DFT results

When the first transition state of the HF2⁻ (with NH4⁺) cleavage of the Si-Ge bond in SiH(OH)2-GeH3, a cluster model of SiGe, in water (3 further explicit waters, etchant at 1 mol/L, its parts already together, associative path; at this point: Si-F forms) is calculated with B3LYP-D4/C-PCM, the Si-Ge distance (bond to the leaving group) is 2.387 Å, the magnitude of the imaginary frequency is 120 cm-1, the Si-F distance (forming bond) is 2.192 Å and the angle between the forming bond and the bond to the leaving group is 82 degrees.
When the third transition state for cleavage of the Si–Ge bond in the SiGe cluster model Si(OH)2F-GeH3 by HF2⁻ in aqueous solution (3 further explicit waters, etchant at 1 mol/L, associative path; at this point: 3 H transfers) is calculated with B3LYP-D4/C-PCM, the Si-Ge distance (bond to the leaving group) is 4.129 Å and the magnitude of the imaginary frequency is 1142 cm-1.